Computed values

compound & symmetry & functional & mean distance d_avg of the 12 nearest atoms from the Pd site [angstrom] \\
\hline
monoclinic PdCo6 & C2/m & GGA-PBEsol & 2.563 \\